r²SCAN molecular dynamics predicts that the recoil ejection of SiCl from the surface of (100) face of silicon, 2×1 reconstructed and covered with one hydrogen per dimer atom, after 3.4 hydrogen atoms per square nanometer are swapped for chlorine (COM kick to SiCl along the outward normal, E_recoil = 10.13 eV, 3 Si-Si bonds to slab, group's Si at depth 1.96 Å from topmost atom, A_cell = 1.18 nm², T = 0 K, one run) has a magnetic moment within the SiCl's atomic spheres (at 9.46 fs) of 0.00 μB, a magnetic moment within the SiCl's atomic spheres (at 19.61 fs) of 0.00 μB, a magnetic moment within the SiCl's atomic spheres (at 32.69 fs) of 0.00 μB, a magnetic moment within the SiCl's atomic spheres (at 47.8 fs) of 0.00 μB, a magnetic moment within the SiCl's atomic spheres (at 65.4 fs) of 0.00 μB and a magnetic moment within the SiCl's atomic spheres (at 85.2 fs) of 0.00 μB.